We ran r²SCAN on a Zn atom (bonded to 3 O; to 4 O without the defect; 2.16 Å from the defect) at an O vacancy holding one H (charge -1; as H on metal; the missing O was bonded to 1 In, 1 Ga and 1 Zn; nearest metals Ga at 1.4 Å, In at 1.7 Å, Zn at 2.2 Å, Zn at 3.3 Å and In at 3.5 Å) in amorphous InGaZnO4 (remark: such values missed their lab check; a learned potential made the glass; metals trap two of the electrons, and in HSE06 such forms are almost never as stable as charge +1) and found that its nuclear quadrupole coupling constant C_Q of ⁶⁷Zn is 50.3 MHz and its EFG asymmetry parameter η is 0.60.